DFT results

Within a study of an altermagnet's splitting in HSE06 (with r2SCAN's k-mesh correction), Li2MnO2 (I212121) (remark: from a coarse k-mesh) is found to have a HSE06-calculated average altermagnetic (AM) splitting of opposite-spin bands of 0.100 eV.